transition-state theory on rev-vdW-DF2//r²SCAN+rVV10 predicts that tricarbonyl(trimethylenemethane)ruthenium adsorbed on amorphous HfO2 with 6.7 F per nm² (1.19 nm² cell, gas at 10 Pa) (remark: not checked against measurements; one patch of a glass that a learned potential made; the slab has a lower form) has a log10 θ_mol,eq (fractional, non-reactive) at 250 °C of -6.9.